First-principles data

With DFT-PBEsol, we obtain for a (11-20)-oriented surface of lithium barium copper phosphide LiBa2CuP2 (P-6m2) (4.3 Å thick film) an electron affinity of 1.66 eV.